{"compound": "V2Pt9Au", "space_group": "P4/mmm", "system": "neutral Au_{V} defect, 24-atom supercell, referenced to the pure elements", "method": "GGA-PBEsol", "remark": "doubtful", "E_form [eV]": 2.39}
{"compound": "Pd9Ag2Sn", "space_group": "P4/mmm", "system": "neutral Sn-on-Ag antisite, 24-atom cell", "method": "r²SCAN", "DOS within ~0.4 eV of EF [states/eV per atom]": 0.746}
{"compound": "ScSiSe3", "system": "Ge_{Si} defect in a sheet, substituted fraction x = 1/8", "method": "HSE06", "calculated maximum gap around the Fermi energy [eV]": 2.153, "calculated energy gap between occupied and unoccupied states [eV]": 2.153}
{"compound": "LaZn2In", "system": "(001) film, about 8 Å thick (on the ordered crystal's own axes), with Sn for the outermost In", "method": "HSE06", "calculated E_gap [eV]": 0.00}